Simulation summary

[PET-OMat-S (machine-learned potential)] Sb2Te3 (Immm), at 2 GPa (remark: doubtful: it includes the strain energy of another functional's geometry): enthalpy difference with respect to the R-3m structure = 110.9 meV per atom
[EAM (force field)] TaCo3 (P6_3/mmc), at 5 GPa: enthalpy difference with respect to the R-3m structure = -2.36 meV per atom
[r²SCAN] wurtzite GaSb, at 2 GPa: enthalpy difference with respect to the R-3m structure = -483.2 meV per atom
[PET-OMat-S (machine-learned potential)] Mg3ZnS4 (Cmmm), at 6 GPa: enthalpy difference with respect to the R-3m structure = 2.25 meV per atom